DFT results

Task: estimate the HSE06 result for Na5Ge2 (R-3m).
Answer: stiffness matrix element C33 55.58 GPa, stiffness matrix element C44 5.99 GPa, Poisson's ratio (Hill) 0.284, longitudinal wave speed c$_{L}$ in a polycrystal 3.636 km/s, S-wave velocity of the polycrystalline material 1.997 km/s and elastic Debye temperature θ$_{D}$ 230.4 K